compound & method & energy barrier for the hop [eV] \\
\hline
lithium diffusion via the O–Si⁴⁺–O path around site 30 (∠Si–O–Si = 153° and 157°) in Si(001)/SiO$_2$ interface model B with a net charge of +1 & HSE06 (CP2K, on relaxed structures, arrangements: 3, test path: True) & 0.26 \\
B diffusion step along the Si²⁺–O–Si⁴⁺ path across bridge #21 (150° angle at O) at the model B Si(001)–SiO$_2$ interface & r2SCAN (VASP, on a learned potential's structure, mesh: 3) & 0.34 \\
Se diffusion along Si⁴⁺–N_O–Si⁴⁺ in a-SiO$_2$ (model B, crossing 1, ∠Si–O–Si = 114°) at strain ε = -2.1% & HSE06 (VASP, on relaxed structures, arrangements: 3, spin orbit: False, test path: True) & 0.62 \\
As hopping along Si³⁺-O-Si⁴⁺ at a Si(110)/SiO2 interface, model A (across 4: Si-O-Si 129°) & r2SCAN (CP2K, on a learned potential's structure, repeats: 2x2x1, spin orbit: False) & 0.53 \\